First-principles data

With RPBE, we obtain for BaOPbS (R3m, rhombohedral) (uniaxial strain ∥ [0001]: -2%) (remark: doubtful) a hole mass (harmonic mean over directions) of 0.836 m_e. With PBE+D2, we obtain for chalcopyrite CdSiAs2 (I-42d) a mean electron effective mass of 0.04 m_e.